Calculated properties

With r2SCAN meta-GGA, we obtain for an In atom (with a share of the trapped electrons; neighbours O at 2.07, 2.26, 2.37 and 2.56 Å; nearest metal In at 2.82 Å; 3.34 Å from the defect) at interstitial H (charge -1; as a hydroxyl; nearest metals In at 2.6 Å, Ga at 2.7 Å, In at 2.8 Å, Ga at 2.8 Å and In at 2.8 Å) in a-In–Ga–Zn–O with cation ratio In:Ga:Zn = 2:2:1 (remark: a learned potential made the glass; metals trap two of the electrons, and in HSE06 such forms are almost never as stable as charge +1; includes a lasting rearrangement of the glass) an additional s electron count in the atom's sphere compared with its defect-free value of 0.20.
With r2SCAN meta-GGA, we obtain for a Zn atom (with a share of the trapped electrons; neighbours O at 2.06, 2.09 and 2.10 Å; nearest metal Ga at 2.41 Å; 1.31 Å from the defect) at an O vacancy (charge 0; the missing O was bonded to 2 Ga and 1 Zn; nearest metals Zn at 1.3 Å, Ga at 1.6 Å, Ga at 2.8 Å, Ga at 3.2 Å and Ga at 3.5 Å) in a-Ga-Zn-O (cation ratio Ga:Zn = 2:1) (remark: a learned potential made the glass; includes a lasting rearrangement of the glass) an additional s electron count in the atom's sphere compared with its defect-free value of 0.06.
With r2SCAN meta-GGA, we obtain for a Ga atom (with a share of the trapped electrons; neighbours O at 1.85, 1.92 and 1.94 Å; nearest metal Ga at 2.47 Å; 3.11 Å from the defect) at interstitial H (charge -1; as a hydroxyl; nearest metals Ga at 2.6 Å, In at 2.7 Å, Ga at 2.8 Å, Ga at 3.1 Å and Ga at 3.2 Å) in a-In-Ga-O (cation ratio In:Ga = 1:5) (remark: a learned potential made the glass; metals trap two of the electrons, and in HSE06 such forms are almost never as stable as charge +1; includes a lasting rearrangement of the glass) an additional s electron count in the atom's sphere compared with its defect-free value of 0.10.
With r2SCAN meta-GGA, we obtain for a Ga atom (with a share of the trapped electrons; neighbours O at 1.87, 1.89 and 1.91 Å; nearest metal Ga at 2.53 Å; 2.46 Å from the defect) at interstitial H (charge -1; as a hydroxyl; nearest metals Ga at 2.5 Å, Ga at 2.6 Å, In at 2.6 Å, Ga at 2.8 Å and In at 2.8 Å) in a-In-Ga-O (cation ratio In:Ga = 1:2) (remark: a learned potential made the glass; metals trap two of the electrons, and in HSE06 such forms are almost never as stable as charge +1; includes a lasting rearrangement of the glass) an additional s electron count in the atom's sphere compared with its defect-free value of 0.11.
Calculations on a Zn atom (with a share of the trapped electrons; neighbours O at 1.98, 2.00 and 2.04 Å; nearest metal In at 2.58 Å; 2.99 Å from the defect) at interstitial H (charge -1; as a hydroxyl; nearest metals In at 2.5 Å, In at 2.6 Å, In at 2.6 Å, Ga at 2.7 Å and Zn at 3.0 Å) in a-In–Ga–Zn–O with cation ratio In:Ga:Zn = 5:1:3 with r2SCAN meta-GGA (remark: a learned potential made the glass; it may ionize in a larger cell; metals trap two of the electrons, and in HSE06 such forms are almost never as stable as charge +1) yield an additional s electron count in the atom's sphere compared with its defect-free value of 0.08.
With r2SCAN meta-GGA, we obtain for an In atom (with a share of the trapped electrons; neighbours O at 2.06, 2.14 and 2.15 Å; nearest metal In at 2.80 Å; 5.17 Å from the defect) at interstitial H (charge -1; as a hydroxyl; nearest metals Zn at 2.3 Å, In at 2.4 Å, In at 2.5 Å, In at 3.0 Å and In at 3.2 Å) in a-In–Ga–Zn–O with cation ratio In:Ga:Zn = 3:1:1 (remark: a learned potential made the glass; it may ionize in a larger cell; metals trap two of the electrons, and in HSE06 such forms are almost never as stable as charge +1) an additional s electron count in the atom's sphere compared with its defect-free value of 0.17.
Calculations on a Ga atom (with a share of the trapped electrons; neighbours O at 1.86, 1.94 and 2.00 Å; nearest metal Zn at 2.47 Å; 1.85 Å from the defect) at an O vacancy (charge 0; the missing O was bonded to 2 Ga and 1 Zn; nearest metals Zn at 1.5 Å, Ga at 1.8 Å, Ga at 2.1 Å, Zn at 3.1 Å and Zn at 3.3 Å) in a-In–Ga–Zn–O with cation ratio In:Ga:Zn = 1:1:2 with r2SCAN meta-GGA (remark: a learned potential made the glass; includes a lasting rearrangement of the glass) yield an additional s electron count in the atom's sphere compared with its defect-free value of 0.15.
Calculations on an In atom (with a share of the trapped electrons; neighbours O at 2.12, 2.17, 2.25 and 2.30 Å; nearest metal In at 2.85 Å; 4.11 Å from the defect) at interstitial H (charge -1; as a hydroxyl; nearest metals Zn at 2.5 Å, In at 2.5 Å, Zn at 2.6 Å, In at 2.7 Å and Zn at 2.7 Å) in amorphous In-Zn oxide (In:Zn = 1:3) with r2SCAN meta-GGA (remark: a learned potential made the glass; it may ionize in a larger cell; metals trap two of the electrons, and in HSE06 such forms are almost never as stable as charge +1) yield an additional s electron count in the atom's sphere compared with its defect-free value of 0.11.
Calculations on an In atom (with a share of the trapped electrons; neighbours O at 2.05, 2.21, 2.36 and 2.43 Å; nearest metal Ga at 2.70 Å; 1.79 Å from the defect) at an O vacancy holding one H (charge -1; as H on metal; the missing O was bonded to 3 In and 1 Ga; nearest metals In at 1.8 Å, Ga at 1.9 Å, In at 2.4 Å, In at 2.8 Å and In at 3.4 Å) in a-In–Ga–Zn–O with cation ratio In:Ga:Zn = 10:1:1 with r2SCAN meta-GGA (remark: a learned potential made the glass; it may ionize in a larger cell; metals trap two of the electrons, and in HSE06 such forms are almost never as stable as charge +1) yield an additional s electron count in the atom's sphere compared with its defect-free value of 0.10.
With r2SCAN meta-GGA, we obtain for an In atom (with a share of the trapped electrons; neighbours O at 2.15, 2.18, 2.23 and 2.27 Å; nearest metal In at 2.77 Å; 3.96 Å from the defect) at interstitial H (charge -1; as a hydroxyl; nearest metals Ga at 2.4 Å, In at 2.5 Å, In at 2.6 Å, Ga at 2.6 Å and Ga at 2.8 Å) in a-In-Ga-O (cation ratio In:Ga = 1:1) (remark: a learned potential made the glass; it may ionize in a larger cell; metals trap two of the electrons, and in HSE06 such forms are almost never as stable as charge +1; includes a lasting rearrangement of the glass) an additional s electron count in the atom's sphere compared with its defect-free value of 0.16.
Calculations on an In atom (with a share of the trapped electrons; neighbours O at 2.22, 2.31, 2.32 and 2.45 Å; nearest metal In at 2.84 Å; 3.53 Å from the defect) at interstitial H (charge -1; as a hydroxyl; nearest metals Zn at 2.7 Å, In at 2.7 Å, In at 3.1 Å, Zn at 3.2 Å and Ga at 3.3 Å) in a-In–Ga–Zn–O with cation ratio In:Ga:Zn = 1:4:1 with r2SCAN meta-GGA (remark: a learned potential made the glass; metals trap two of the electrons, and in HSE06 such forms are almost never as stable as charge +1) yield an additional s electron count in the atom's sphere compared with its defect-free value of 0.23.
Calculations on a Ga atom (with a share of the trapped electrons; neighbours O at 1.89, 1.92 and 2.00 Å; nearest metal In at 2.75 Å; 1.61 Å from the defect) at an O vacancy with one H 2.3 Å away (charge -1; as H on metal; the missing O was bonded to 1 In, 2 Ga and 1 Zn; the metals nearest to the vacant site are Ga at 1.6 Å, In at 1.7 Å, Ga at 2.5 Å, Zn at 2.6 Å and In at 3.7 Å) in a-In–Ga–Zn–O with cation ratio In:Ga:Zn = 1:2:1 with r2SCAN meta-GGA (remark: a learned potential made the glass; metals trap two of the electrons, and in HSE06 such forms are almost never as stable as charge +1) yield an additional s electron count in the atom's sphere compared with its defect-free value of 0.10.
Calculations on an In atom (with a share of the trapped electrons; neighbours O at 2.07, 2.19, 2.25, 2.29 and 2.43 Å; nearest metal In at 2.86 Å; 2.15 Å from the defect) at an O vacancy holding one H (charge -1; as H on metal; the missing O was bonded to 3 In and 1 Ga; nearest metals In at 1.9 Å, Ga at 2.1 Å, In at 2.1 Å, In at 2.6 Å and In at 3.3 Å) in a-In-Ga-O (cation ratio In:Ga = 2:1) with r2SCAN meta-GGA (remark: a learned potential made the glass; the structure isn't a minimum in HSE06; it may ionize in a larger cell; metals trap two of the electrons, and in HSE06 such forms are almost never as stable as charge +1) yield an additional s electron count in the atom's sphere compared with its defect-free value of 0.08.
With r2SCAN meta-GGA, we obtain for a Ga atom (with a share of the trapped electrons; neighbours O at 1.90, 1.93 and 1.95 Å; nearest metal In at 2.60 Å; 1.97 Å from the defect) at an O vacancy holding one H (charge -1; as H on metal; the missing O was bonded to 1 In, 2 Ga and 1 Zn; nearest metals In at 1.6 Å, Ga at 2.0 Å, Ga at 2.1 Å, Zn at 2.7 Å and Ga at 3.5 Å) in a-In–Ga–Zn–O with cation ratio In:Ga:Zn = 2:3:1 (remark: a learned potential made the glass; it may ionize in a larger cell; metals trap two of the electrons, and in HSE06 such forms are almost never as stable as charge +1) an additional s electron count in the atom's sphere compared with its defect-free value of 0.13.
Calculations on a Ga atom (with a share of the trapped electrons; neighbours O at 1.87, 1.90 and 1.94 Å; nearest metal Ga at 2.51 Å; 1.76 Å from the defect) at an O vacancy (charge 0; the missing O was bonded to 2 Ga and 1 Zn; nearest metals Ga at 1.6 Å, Ga at 1.8 Å, Zn at 2.5 Å, Zn at 3.0 Å and Zn at 3.4 Å) in a-Ga-Zn-O (cation ratio Ga:Zn = 1:5) with r2SCAN meta-GGA (remark: a learned potential made the glass) yield an additional s electron count in the atom's sphere compared with its defect-free value of 0.09.
With r2SCAN meta-GGA, we obtain for an In atom (with a share of the trapped electrons; neighbours O at 2.14, 2.18, 2.19, 2.19 and 2.38 Å; nearest metal In at 2.79 Å; 2.05 Å from the defect) at an O vacancy (charge 0; the missing O was bonded to 4 In; nearest metals In at 2.0 Å, In at 2.1 Å, In at 2.5 Å, In at 2.7 Å and Ga at 3.4 Å) in a-In–Ga–Zn–O with cation ratio In:Ga:Zn = 4:1:1 (remark: a learned potential made the glass) an additional s electron count in the atom's sphere compared with its defect-free value of 0.07.